DFT results

We ran PBEsol on a (010) slab of Sr2ZnAl3 (space group Cm) (9.4 Å thick layer) and found that its density of states within about 0.2 eV of the Fermi level is 0.724 states/eV per atom.
When Mo3VSe6Te2 (space group Cm) is calculated with r2SCAN+D3(BJ), the lattice constant a is 6.728 Å, the lattice constant b is 26.41 Å and the lattice constant c is 3.362 Å.
When Ge on the Sn site in Ti5Ga2Sn (space group Fmmm) (1/4 substitution) is calculated with HSE06, the density of states within about 0.4 eV of the Fermi level is 0.694 states/eV per atom.
We ran r2SCAN on Fe3Co (space group C2/m) and found that its density of states within about 0.4 eV of the Fermi level is 0.449 states/eV per atom, its spin polarisation near the Fermi level is -40.90 % and its largest spin moment on one atom is 2.873 μB.